{"compound": "tetragonal RbAgC₂", "space_group": "P4/mmm", "method": "r2SCAN+SOC", "hole-band spin splitting [meV]": 0.00, "valence-band spin-splitting coefficient α [eV Å]": 0.00, "conduction-band spin splitting [meV]": 0.00, "spin-splitting strength α in the conduction band [eV Å]": 0.00}
{"compound": "monoclinic BaYb₂Si₃O₁₀", "space_group": "P2₁/m", "method": "r²SCAN", "energy above the convex hull [meV atom⁻¹]": 0.0, "E_coh per atom [eV per atom]": 6.33, "calculated density [g/cc]": 5.69, "formation enthalpy with spin-orbit coupling [eV per atom]": -3.315}
{"compound": "cubic Ba₆CeO₈", "space_group": "Fm3̄m", "method": "r2SCAN+SOC", "hole-band spin splitting [meV]": 0.00, "valence-band spin-splitting coefficient α [eV Å]": 0.00, "conduction-band spin splitting [meV]": 0.00, "spin-splitting strength α in the conduction band [eV Å]": 0.00}
{"compound": "BaAgAu2In", "space_group": "I-4m2", "method": "r²SCAN", "Ba-site Vzz [×10²¹ V/m²]": 4.83, "Ba-site field-gradient asymmetry parameter": 0.00, "magnitude of the Ba quadrupole coupling constant [MHz]": 27.6, "highest NQR transition frequency for Ba [MHz]": 13.8, "Ag-site Vzz [×10²¹ V/m²]": 1.43, "Ag-site field-gradient asymmetry parameter": 0.00}